DFT results

formula & case & method & remark & result \\
\hline
atomic Cl adsorbed on TiN(111), with a full layer of NH in the places of the next N & coverage of 1.08 × 10¹⁴ cm⁻² & r2SCAN+rVV10 & an idealized termination & net Bader charge on the adsorbate -0.75 e; work function change on adsorption 2.35 eV; magnitude of the adsorbate's Hirshfeld spin moment 0.00 μB \\
CH4 adsorbed on a free monolayer of WS2 & coverage 0.72 per nm², intact & r2SCAN+rVV10 & - & net Bader charge on the adsorbate 0.00 e; vacuum level shift on adsorption -0.02 eV \\
HCl on Si-terminated tetragonal MoSi$_{2}$(112) with 8.1 preadsorbed Cl atoms per nm² & A = 1.24 nm² & rev-vdW-DF2 & the surface itself rearranges; the layer rearranges into a lower form than its reference; may include a further rebuilding of the surface & net Bader charge on the adsorbate -0.01 e; work function change on adsorption 0.17 eV; highest harmonic wavenumber of the adsorbate 2757 cm-1 \\
CH3N(C)CHCO adsorbed on Co(0001) & - & rev-vdW-DF2 & - & net Bader charge on the adsorbate -1.00 e; work function change on adsorption (one adsorbate per 0.85 nm²) -1.11 eV; highest harmonic wavenumber of the adsorbate 3100 cm-1 \\
adsorbed MoF$_{6}$ on clean RuAl(110) & molecular adsorption, coverage 1.00 nm⁻² & r2SCAN+rVV10 & partly dissociated, with a bond stretched by over 18%; at best metastable, as a reacted form is lower in r2SCAN+rVV10 & net Bader charge on the adsorbate -2.30 e; work function change on adsorption 0.91 eV \\
CH on CHC/Rh(111) at a precoverage of 4.0 CHC/nm² & A = 1.01 nm² & rev-vdW-DF2 & the surface itself rearranges & net Bader charge on the adsorbate -0.27 e; work function change on adsorption -0.08 eV; highest harmonic wavenumber of the adsorbate 2954 cm-1 \\
adsorbed Ru(CH$_{3}$C(CH)C(CH$_{2}$)CH$_{3}$)(CO)$_{3}$ on the (10$\bar{1}$5) surface of ruthenium & - & rev-vdW-DF2 & - & net Bader charge on the adsorbate -1.13 e; work function change on adsorption (one adsorbate per 1.69 nm²) 0.00 eV; highest harmonic wavenumber of the adsorbate 3082 cm-1 \\
AlMe2(OiPr) adsorbed on amorphous SiO2 with 4.1 Si-CH3 per nm² & molecular adsorption, coverage 0.69 nm⁻² & r2SCAN+rVV10 & one small patch, and a learned potential made the glass & net Bader charge on the adsorbate 0.05 e; vacuum level shift on adsorption -0.06 eV \\